compound	space group	case	method	remark	result
YTiSi	No. 129	-	HSE06 hybrid DFT	-	electronic density of states near the Fermi level (within about 0.2 eV) 0.762 states/eV per atom
LiRuAs	No. 189	-	HSE06 hybrid DFT	-	theoretical band gap E$_{g}$ 0.00 eV
ZrNbAlC	P-3m1	-	DFT (PBEsol)	without LO-TO splitting	highest phonon wavenumber at q = 0 (without LO–TO splitting) 627 cm⁻¹
Be4SeTe3	P-4m2	at 4 GPa	r2SCAN meta-GGA	-	volume per atom 20.1 Å^3/atom
Sn$_{2}$WMoS$_{8}$	No. 156	-	r2SCAN+rVV10	-	formation energy per atom -0.55 eV atom⁻¹
AsSeBr	P3m1	on the lattice of AsSeCl	r2SCAN+D3(BJ)	-	theoretical band gap E$_{g}$ 1.19 eV
SrCa$_{5}$Se$_{6}$	No. 12	-	MS-B86bl	-	reciprocal of the direction-averaged inverse hole effective mass 0.460 mₑ
LiCaAs	No. 194	-	GW (G0W0@HSE06)	-	theoretical band gap E$_{g}$ 2.22 eV